{"compound": "KNaPuSe3", "space_group": "P21/m", "method": "r2SCAN+rVV10", "sizes of spin moments (with spin-orbit coupling, Pu) [μB]": 3.96, "net spin moment (with spin-orbit coupling) [μB per formula unit]": 3.87}
{"compound": "UAm6O12", "space_group": "R-3", "method": "r²SCAN", "bulk modulus [GPa]": 148}